First-principles data

- CoIr2 [P-6m2, No. 187]: r2SCAN meta-GGA bulk modulus 312 GPa
- Hf2Co3Al [R-3m]: r2SCAN meta-GGA mean energy of a set of vacancies 2.20 eV
- Ba4Sc2Nb10O17F2 [I4/mmm]: r2SCAN meta-GGA net moment 0.00 μB/atom
- Sn2Ge7Si2 [P42/ncm]: the study of doping limits (r2SCAN, against HSE06's band edges) p-type doping limit above the valence-band top -0.90 eV, n-type doping limit below the conduction-band bottom -0.12 eV
- HgBeO2 [P2_1, No. 4]: r2SCAN+rVV10 net moment 0.00 μB/atom
- Tb6FeSb2 [P-62m]: r2SCAN meta-GGA (remark: 4f moments left out) net moment 0.06 μB/atom
- NdPtSn [P-62m]: r2SCAN meta-GGA shear modulus 53 GPa, Young's modulus 138 GPa
- Ba3La7Cr7Ti3O30 [P1, No. 1]: r2SCAN+U (on a learned potential's structures, which DFT didn't relax again where its forces were small, with any size correction from that potential's own relaxations) (remark: here with no correction for the supercell's size) migration barrier for O by vacancies in all three directions 1.17 eV
- In2Ga3Sb3As2 [Imm2, No. 44]: G0W0@r2SCAN (with r2SCAN's spin-orbit coupling added) calculated least direct gap by G0W0 with spin-orbit coupling 0.33 eV, calculated excess of the least direct gap over the band gap by G0W0 with spin-orbit coupling 0.00 eV
- Ru4Si3 [Pnma, No. 62]: r2SCAN meta-GGA density 9.13 g/cm³, energy above competing phases 11 meV/atom, cohesive energy 6.15 eV/atom, states at Fermi level 0.39 per eV per atom
- MgTa2O6 [P42/mnm], (110) surface: r2SCAN meta-GGA ionization energy 7.95 eV
- CuZn14Ga4Al5V8N32 [P1, No. 1]: r2SCAN meta-GGA bulk modulus 181 GPa
- In2Al4O9 [P-3c1, No. 165]: r2SCAN meta-GGA volume 9.8 Å³/atom
- RhTi3Se6 [R-3, No. 148]: r2SCAN meta-GGA shear modulus 29 GPa, Young's modulus 76 GPa
- Tl3Sc5O12 [Pm, No. 6], (12-1) surface: r2SCAN meta-GGA surface energy 1.17 J/m2
- BaLaInTiO6 [R3, No. 146]: HSE06 hybrid DFT calculated band gap 5.01 eV
- Ag3ScSb2S6 [R-3, No. 148], palladium on the silver site (Pd_Ag): the study of a defect (r2SCAN, along one configuration coordinate) width of the defect's emission band at half its height, at 300 K 0.27 eV, defect's Huang-Rhys factor 12.1
- DyTm3O6 [Ibca, No. 73]: r2SCAN meta-GGA (remark: 4f moments left out) net moment 0.00 μB/atom
- Zn29GeTe24S6 [C2, No. 5]: HSEsol volume 26.2 Å³/atom
- BaSc2HfInCO [P4/nmm, No. 129]: r2SCAN meta-GGA energy of formation -1.35 eV/atom
- BaMg2Sb2 [P-3m1, No. 164]: r2SCAN+rVV10 binding energy of a hydrogen-like donor 38.4 meV, orbital radius of a hydrogen-like donor 12.4 Å, static permittivity that screens a point charge 14.3
- ZrIr2Zn [P4/mmm, No. 123], (111) surface, sites: 2: RPA, on RPBE's structures adsorption energy of CO in the RPA -1.76 eV
- Ca3Nb2S7 [Cmc2_1, No. 36]: r2SCAN+rVV10 volume 21.8 Å³/atom
- HfTa4C5 [I4/m, No. 87]: r2SCAN meta-GGA energy of formation -0.78 eV/atom
- Zn3GaO4 [I-42m, No. 121]: r2SCAN meta-GGA energy of formation -1.56 eV/atom
- Tm11Sb2Te20 [P2/m, No. 10]: r2SCAN+rVV10 volume 33.4 Å³/atom
- MgGa4As2S4 [I-42d, No. 122]: r2SCAN+rVV10 net moment 0.00 μB/atom
- TiTaW3Cd [P4/nmm, No. 129]: r2SCAN meta-GGA density 14.44 g/cm³, energy above competing phases 32 meV/atom, cohesive energy 6.33 eV/atom, states at Fermi level 0.50 per eV per atom
- CaYGe3 [P2_1/m, No. 11]: r2SCAN meta-GGA volume 22.7 Å³/atom
- Sn2SbAs [R-3m, No. 166]: r2SCAN+rVV10 volume 26.6 Å³/atom
- Ni4PtO6 [Fddd]: r2SCAN+U net moment 0.00 μB/atom
- Y4AlSe2 [Cmcm, No. 63]: r2SCAN+rVV10 density 4.89 g/cm³, energy above competing phases 33 meV/atom, cohesive energy 5.09 eV/atom, states at Fermi level 0.65 per eV per atom